Simulation summary

At the r2SCAN meta-GGA level, Ba2Rh4Si5 (#63) shows an electrons per atom (filled shells, Ba 5p) of 5.9, a band centre from the Fermi level (filled shells, Ba 5p) of -13.34 eV, an electrons per atom (filled shells, Rh 4d) of 8.4, a band centre from the Fermi level (filled shells, Rh 4d) of -3.29 eV, an electrons per atom (filled shells, Si 3p) of 2.9 and a band centre from the Fermi level (filled shells, Si 3p) of -3.35 eV.
At the r2SCAN meta-GGA level, LaIr2SnP (P4/nmm) shows an electrons per atom (filled shells, Sn 5s) of 1.3, a band centre from the Fermi level (filled shells, Sn 5s) of -8.20 eV, an electrons per atom (filled shells, Sn 5p) of 2.7, a band centre from the Fermi level (filled shells, Sn 5p) of -4.03 eV, an electrons per atom (filled shells, P 3p) of 3.4 and a band centre from the Fermi level (filled shells, P 3p) of -5.48 eV.
According to r2SCAN meta-GGA, TaVMo2B4 (#38) has an electrons per atom (filled shells, Ta 5d) of 3.9, a band centre from the Fermi level (filled shells, Ta 5d) of -3.94 eV, an electrons per atom (filled shells, V 3d) of 3.8, a band centre from the Fermi level (filled shells, V 3d) of -2.66 eV, an electrons per atom (filled shells, Mo 4d) of 5.2 and a band centre from the Fermi level (filled shells, Mo 4d) of -3.66 eV.
According to r2SCAN meta-GGA, Ti2WPt (#123) has an electrons per atom (filled shells, Ti 3d) of 2.8, a band centre from the Fermi level (filled shells, Ti 3d) of -2.10 eV, an electrons per atom (filled shells, W 5d) of 5.2, a band centre from the Fermi level (filled shells, W 5d) of -1.95 eV, an electrons per atom (filled shells, Pt 5d) of 8.9 and a band centre from the Fermi level (filled shells, Pt 5d) of -4.14 eV.
According to r2SCAN meta-GGA, BaCdPF (#129) has an electrons per atom (filled shells, Ba 5p) of 6.0, a band centre from the valence band top (filled shells, Ba 5p) of -12.96 eV, an electrons per atom (filled shells, Cd 4d) of 10, a band centre from the valence band top (filled shells, Cd 4d) of -8.69 eV, an electrons per atom (filled shells, P 3p) of 4.7 and a band centre from the valence band top (filled shells, P 3p) of -1.89 eV.
According to r2SCAN meta-GGA, LaPdGa3 (I-4m2) has an electrons per atom (filled shells, Ga 4s) of 1.0, a band centre from the Fermi level (filled shells, Ga 4s) of -6.83 eV, an electrons per atom (filled shells, Ga 4p) of 2.1 and a band centre from the Fermi level (filled shells, Ga 4p) of -3.02 eV.
At the r2SCAN meta-GGA level, Pb2GdAl3O8 (#224) shows an electrons per atom (filled shells, Gd 4f) of 7.1, a band centre from the valence band top (filled shells, Gd 4f) of -2.59 eV, an electrons per atom (filled shells, Al 3p) of 0.7, a band centre from the valence band top (filled shells, Al 3p) of -3.30 eV, an electrons per atom (filled shells, O 2p) of 5.1 and a band centre from the valence band top (filled shells, O 2p) of -2.14 eV.
At the r2SCAN meta-GGA level, Ti2MoSn (P4/mmm) shows an electrons per atom (filled shells, Sn 5p) of 3.1 and a band centre from the Fermi level (filled shells, Sn 5p) of -3.51 eV.
According to r2SCAN meta-GGA, ZrZnSb2 (#123) has an electrons per atom (filled shells, Zr 4d) of 3.4, a band centre from the Fermi level (filled shells, Zr 4d) of -2.15 eV, an electrons per atom (filled shells, Zn 3d) of 10, a band centre from the Fermi level (filled shells, Zn 3d) of -7.52 eV, an electrons per atom (filled shells, Sb 5s) of 1.7 and a band centre from the Fermi level (filled shells, Sb 5s) of -9.65 eV.
According to r2SCAN meta-GGA, Ba2YHO3 (#129) has an electrons per atom (filled shells, H 1s) of 1.6 and a band centre from the valence band top (filled shells, H 1s) of -0.73 eV.
According to r2SCAN meta-GGA, Ca3Cu4Al2 (#12) has an electrons per atom (filled shells, Cu 3d) of 9.8, a band centre from the Fermi level (filled shells, Cu 3d) of -3.22 eV, an electrons per atom (filled shells, Al 3p) of 3.2 and a band centre from the Fermi level (filled shells, Al 3p) of -2.23 eV.
At the r2SCAN meta-GGA level, ZrFe6Ge4 (#166) shows an electrons per atom (filled shells, Ge 4p) of 3.2 and a band centre from the Fermi level (filled shells, Ge 4p) of -4.26 eV.
According to r2SCAN meta-GGA, SrPd2GaGe (#129) has an electrons per atom (filled shells, Ge 4s) of 1.5, a band centre from the Fermi level (filled shells, Ge 4s) of -8.84 eV, an electrons per atom (filled shells, Ge 4p) of 3.1 and a band centre from the Fermi level (filled shells, Ge 4p) of -3.05 eV.
According to r2SCAN meta-GGA, ZnGe13Si17P (Pm) has an electrons per atom (filled shells, Si 3p) of 2.8, a band centre from the Fermi level (filled shells, Si 3p) of -3.73 eV, an electrons per atom (filled shells, P 3p) of 4.0 and a band centre from the Fermi level (filled shells, P 3p) of -3.17 eV.
At the r2SCAN meta-GGA level, RaTiGe3O9 (#188) shows an electrons per atom (filled shells, Ti 3d) of 1.9, a band centre from the valence band top (filled shells, Ti 3d) of -2.97 eV, an electrons per atom (filled shells, Ge 4s) of 0.5, a band centre from the valence band top (filled shells, Ge 4s) of -7.17 eV, an electrons per atom (filled shells, Ge 4p) of 1.0 and a band centre from the valence band top (filled shells, Ge 4p) of -4.02 eV.
At the r2SCAN meta-GGA level, LaCuIn2 (#139) shows an electrons per atom (filled shells, In 5s) of 1.2, a band centre from the Fermi level (filled shells, In 5s) of -5.25 eV, an electrons per atom (filled shells, In 5p) of 1.9 and a band centre from the Fermi level (filled shells, In 5p) of -2.28 eV.
According to r2SCAN meta-GGA, LuPtGe (#62) has an electrons per atom (filled shells, Lu 5d) of 2.1, a band centre from the Fermi level (filled shells, Lu 5d) of -3.28 eV, an electrons per atom (filled shells, Lu 4f) of 14, a band centre from the Fermi level (filled shells, Lu 4f) of -5.09 eV, an electrons per atom (filled shells, Pt 5d) of 8.9 and a band centre from the Fermi level (filled shells, Pt 5d) of -3.98 eV.
According to r2SCAN meta-GGA, Rh3H8 (#221) has an electrons per atom (filled shells, Rh 4d) of 8.3, a band centre from the Fermi level (filled shells, Rh 4d) of -3.41 eV, an electrons per atom (filled shells, H 1s) of 1.0 and a band centre from the Fermi level (filled shells, H 1s) of -6.92 eV.
At the r2SCAN meta-GGA level, LaPd2Sb2 (#139) shows an electrons per atom (filled shells, Sb 5s) of 1.5, a band centre from the Fermi level (filled shells, Sb 5s) of -10.24 eV, an electrons per atom (filled shells, Sb 5p) of 3.4 and a band centre from the Fermi level (filled shells, Sb 5p) of -3.83 eV.
According to r2SCAN meta-GGA, ZrTiRh2Sb2 (#6) has an electrons per atom (filled shells, Zr 4d) of 3.0, a band centre from the valence band top (filled shells, Zr 4d) of -2.24 eV, an electrons per atom (filled shells, Ti 3d) of 2.8, a band centre from the valence band top (filled shells, Ti 3d) of -1.63 eV, an electrons per atom (filled shells, Rh 4d) of 8.4 and a band centre from the valence band top (filled shells, Rh 4d) of -2.84 eV.
According to r2SCAN meta-GGA, NiPd2Ge4 (#166) has an electrons per atom (filled shells, Ge 4p) of 2.6 and a band centre from the Fermi level (filled shells, Ge 4p) of -3.87 eV.
At the r2SCAN meta-GGA level, Pb2V2O5(SeO3)2 (#2) shows an electrons per atom (filled shells, Pb 6s) of 1.9, a band centre from the valence band top (filled shells, Pb 6s) of -5.15 eV, an electrons per atom (filled shells, Pb 6p) of 0.8, a band centre from the valence band top (filled shells, Pb 6p) of -3.21 eV, an electrons per atom (filled shells, V 3d) of 2.9 and a band centre from the valence band top (filled shells, V 3d) of -3.38 eV.
At the r2SCAN meta-GGA level, RaSrAl4O8 (#44) shows an electrons per atom (filled shells, Al 3p) of 0.7, a band centre from the valence band top (filled shells, Al 3p) of -2.82 eV, an electrons per atom (filled shells, O 2p) of 5.3 and a band centre from the valence band top (filled shells, O 2p) of -1.74 eV.
At the r2SCAN meta-GGA level, Ca3Al (#62) shows an electrons per atom (filled shells, Al 3p) of 3.7 and a band centre from the Fermi level (filled shells, Al 3p) of -1.21 eV.
At the r2SCAN meta-GGA level, MgRhGa (P-6m2) shows an electrons per atom (filled shells, Rh 4d) of 8.6, a band centre from the Fermi level (filled shells, Rh 4d) of -2.37 eV, an electrons per atom (filled shells, Ga 4s) of 1.3, a band centre from the Fermi level (filled shells, Ga 4s) of -6.74 eV, an electrons per atom (filled shells, Ga 4p) of 2.5 and a band centre from the Fermi level (filled shells, Ga 4p) of -3.37 eV.
At the r2SCAN meta-GGA level, MgTi4GaC2 (#187) shows an electrons per atom (filled shells, Ti 3d) of 2.8, a band centre from the Fermi level (filled shells, Ti 3d) of -2.09 eV, an electrons per atom (filled shells, Ga 4s) of 1.2, a band centre from the Fermi level (filled shells, Ga 4s) of -5.81 eV, an electrons per atom (filled shells, Ga 4p) of 2.3 and a band centre from the Fermi level (filled shells, Ga 4p) of -2.43 eV.
According to r2SCAN meta-GGA, Sc5HfN6 (#12) has an electrons per atom (filled shells, Sc 3d) of 1.5, a band centre from the Fermi level (filled shells, Sc 3d) of -3.99 eV, an electrons per atom (filled shells, Hf 5d) of 2.1, a band centre from the Fermi level (filled shells, Hf 5d) of -4.58 eV, an electrons per atom (filled shells, N 2p) of 4.2 and a band centre from the Fermi level (filled shells, N 2p) of -4.14 eV.
At the r2SCAN meta-GGA level, Y2Ga9Al (#123) shows an electrons per atom (filled shells, Y 4d) of 2.4, a band centre from the Fermi level (filled shells, Y 4d) of -2.78 eV, an electrons per atom (filled shells, Ga 4s) of 1.1, a band centre from the Fermi level (filled shells, Ga 4s) of -5.89 eV, an electrons per atom (filled shells, Ga 4p) of 1.9 and a band centre from the Fermi level (filled shells, Ga 4p) of -3.76 eV.
At the r2SCAN meta-GGA level, LaAgIn2 (#139) shows an electrons per atom (filled shells, In 5s) of 1.2, a band centre from the Fermi level (filled shells, In 5s) of -5.15 eV, an electrons per atom (filled shells, In 5p) of 1.9 and a band centre from the Fermi level (filled shells, In 5p) of -2.16 eV.
At the r2SCAN+rVV10 level, SrIn2I8 (#12) shows an electrons per atom (filled shells, In 5s) of 1.0, a band centre from the valence band top (filled shells, In 5s) of -5.74 eV, an electrons per atom (filled shells, In 5p) of 1.6, an electrons per atom (filled shells, I 5p) of 5.3 and a band centre from the valence band top (filled shells, I 5p) of -1.32 eV.
At the r2SCAN meta-GGA level, pyrochlore In2Ir2O7 shows an electrons per atom (filled shells, O 2p) of 4.9 and a band centre from the Fermi level (filled shells, O 2p) of -4.61 eV.
At the r2SCAN meta-GGA level, Ag3Zn12Al (P4/mmm) shows an electrons per atom (filled shells, Ag 4d) of 9.8, a band centre from the Fermi level (filled shells, Ag 4d) of -5.75 eV, an electrons per atom (filled shells, Zn 3d) of 10, a band centre from the Fermi level (filled shells, Zn 3d) of -8.00 eV, an electrons per atom (filled shells, Al 3p) of 3.4 and a band centre from the Fermi level (filled shells, Al 3p) of -4.31 eV.